Calculations on ZrTi2Ga4 [I4/mmm] with linear response in r2SCAN yield an e-ph coupling parameter λ from the r²SCAN meta-GGA of 0.44. Calculations on V<sub>2</sub>Sc<sub>2</sub>C<sub>3</sub> [C2/m, No. 12] with linear response in r2SCAN yield an e-ph coupling parameter λ from the r²SCAN meta-GGA of 0.35. With linear response in r2SCAN, we obtain for Re<sub>2</sub>Pr<sub>3</sub>N<sub>6</sub> [I4/mmm, No. 139] an e-ph coupling parameter λ from the r²SCAN meta-GGA of 1.59. With linear response in r2SCAN, we obtain for C16 NiZr<sub>2</sub> [I4/mcm, No. 140] an e-ph coupling parameter λ from the r²SCAN meta-GGA of 0.77. Calculations on TaZrN [P4/nmm, No. 129] with linear response in r2SCAN yield an e-ph coupling parameter λ from the r²SCAN meta-GGA of 0.52.